Calculated properties

Q: What does r²SCAN on r²SCAN+rVV10 geometries give for a vacuum-separated HfO2 (101) slab containing 8 cation planes and constructed from the tetragonal structure (space group P42/nmc) (both surfaces with 4 × (2 F in place of one O) per 45 Å² cell each, indexed to a 3.6 Å × 3.6 Å × 5.2 Å cell) (remark: not checked against measurements; it may have no barrier to the lower form; only metastable)?
A: The energy relative to the bulk monoclinic (P21/c) phase and free HF and H2O at 0 K is -58.8 meV per cation and the magnitude of the difference between its faces' vacuum levels is 0.04 eV.